DFT results

Ti2PdN (R-3m), (11-20) surface, 5.9 Å film by DFT-r2SCAN => mean NN distance 2.153 Å, slab thickness d between the centres of the outermost atoms 4.370 Å, minimum nearest-neighbour distance 1.921 Å
magnesium tungstate (#15) by vdW-DF-cx => conduction-band effective mass 2.63 m_0
cadmium oxide, (101) slab, about 10 Å thick by DFT-HSE06 => electron affinity χ 4.5 eV
NiNbO4 (C2/m), (001) surface, 18.4 Å film by DFT-r2SCAN => electron work function 6.6 eV